Q: What does LAK on r2SCAN+rVV10 geometries give for 2H-MoSe2 (P63/mmc) with Nb on 3.12% of the Mo sites (5.0×10²⁰ cm⁻³) (bulk layered crystal, periodic array of neutral dopants, at the undoped r2SCAN+rVV10 lattice, no spin-orbit coupling) (remark: the same calculation in HSE06 missed its lab check)?
A: The calculated ΔE<sub>g</sub> on doping (host-like band edges) is -0.031 eV.

Task: estimate the TASK on r2SCAN geometries result for SiGe (F-43m) with Sb on 0.926% of the Si sites (2.2×10²⁰ cm⁻³) (ordered alloy, periodic array of neutral dopants, at the undoped r2SCAN lattice, no spin-orbit coupling) (remark: the same calculation in HSE06 missed its lab check).
Answer: calculated ΔE<sub>g</sub> on doping (host-like band edges) -0.015 eV